Calculated properties

crystal	symmetry	functional	remark	result
Ge2P2S6	P2_1/c, no. 14	DFT-r2SCAN	-	largest phonon frequency in the Brillouin zone 588 cm⁻¹; frequency of the uppermost LO branch as q → 0 588 cm⁻¹; phonon band centre 245 cm⁻¹; θ_D (from mean phonon frequency) 470 K; maximum phonon gap width Δω_max 94 cm⁻¹; zero-point vibrational energy 45.6 meV/atom
fingerite (V6Cu11O26)	-	DFT-r2SCAN	-	largest phonon frequency in the Brillouin zone 990 cm⁻¹; frequency of the uppermost LO branch as q → 0 990 cm⁻¹; phonon band centre 369 cm⁻¹; θ_D (from mean phonon frequency) 707 K; maximum phonon gap width Δω_max 57 cm⁻¹; zero-point vibrational energy 68.6 meV/atom
In2SrSe2S2	Cccm, no. 66	r²SCAN+rVV10	-	largest phonon frequency in the Brillouin zone 349 cm⁻¹; phonon band centre 155 cm⁻¹; θ_D (from mean phonon frequency) 297 K; maximum phonon gap width Δω_max 34 cm⁻¹; zero-point vibrational energy 28.8 meV/atom; specific heat at constant volume at 298 K 0.305 J/g·K
BaVSi2O7	Cmcm	r²SCAN+U	-	largest phonon frequency in the Brillouin zone 1281 cm⁻¹; frequency of the uppermost LO branch as q → 0 1279 cm⁻¹; phonon band centre 462 cm⁻¹; θ_D (from mean phonon frequency) 886 K; maximum phonon gap width Δω_max 118 cm⁻¹; zero-point vibrational energy 85.9 meV/atom
strontium trisulfide	Aea2, no. 41	r²SCAN+rVV10	-	largest phonon frequency in the Brillouin zone 483 cm⁻¹; frequency of the uppermost LO branch as q → 0 483 cm⁻¹; phonon band centre 195 cm⁻¹; θ_D (from mean phonon frequency) 374 K; maximum phonon gap width Δω_max 194 cm⁻¹; zero-point vibrational energy 36.2 meV/atom
Co2Y3Ge3	Cmcm, no. 63	DFT-r2SCAN	-	largest phonon frequency in the Brillouin zone 267 cm⁻¹; phonon band centre 158 cm⁻¹; θ_D (from mean phonon frequency) 303 K; maximum phonon gap width Δω_max 0 cm⁻¹; zero-point vibrational energy 29.4 meV/atom; specific heat at constant volume at 298 K 0.314 J/g·K
PtAgTeO6	C2/c, no. 15	DFT-r2SCAN	may be too low, without LO-TO splitting	largest phonon frequency in the Brillouin zone 665 cm⁻¹
CsAlBP2O8(OH)	P21/c	DFT-r2SCAN	-	largest phonon frequency in the Brillouin zone 3806 cm⁻¹; frequency of the uppermost LO branch as q → 0 3806 cm⁻¹; phonon band centre 620 cm⁻¹; θ_D (from mean phonon frequency) 1189 K; maximum phonon gap width Δω_max 2556 cm⁻¹; zero-point vibrational energy 115.3 meV/atom